First-principles data

Q: What does r2SCAN+U give for a random alloy of Sr2V0.25Ru0.75O4 in I4/mmm (remark: One of its two starts of the spins gave no result, and may have been far lower, so its energies are only upper limits)?
A: The E_f is -2.58 eV per atom.

Q: What does HSE give for an oxygen vacancy defect (VO) in Ba2SrO3 in Immm, no. 71 (crystallographic position 4j, x/a = 0.5, y/b = 0, z/c = 0.15) (remark: further charges may be stable)?
A: The (2+/+) defect level above the top of the valence band is 2.13 eV and the (2+/+) defect level below the bottom of the conduction band is 1.42 eV.

Task: estimate the r2SCAN with HSE06 band edges result for a nitrogen vacancy defect (VN) in Ca2GeSiN4 in I-4, no. 82 (host decomposition products as atomic reservoirs) (remark: further charges may be stable).
Answer: formation energy with the Fermi level at midgap 2.33 eV

Task: estimate the r2SCAN+U result for orthorhombic YFO.
Answer: E above hull 0.0 meV per atom and crystallographic density D_x 5.67 g cm⁻³
In experiments on it, the density is 5.667 g/cm³ (perovskite, from unit-cell volume).